Calculated properties

compound  space group  system  functional  remark  [E(slab + n F) − E(slab) − (n/2) E(F₂)]/n without ZPE [eV]
NiSi  Pnma  free-standing (100) nanofilm (thickness 0.77 nm), 12 atomic planes, both surfaces ending in Si 0.87 Å above the adjacent Ni plane as cut, ordered F overlayer adsorbed on the upper surface at a coverage of 5.4 atoms nm⁻²  r²SCAN  not checked against measurements  -4.40
Cu  Fm-3m  free-standing (111) nanofilm (thickness 1.86 nm), 9 atomic planes, ordered array of 9 F adatoms per nm² on the upper surface  RPBE on rescaled r2SCAN geometries  not checked against measurements  -2.44